## Ni<sub>2</sub>Cu<sub>2</sub>Al<sub>3</sub> (No. 107), (001) plane strained biaxially by +1.2%
HSE06 results
V/N: 12.3 Å^3/atom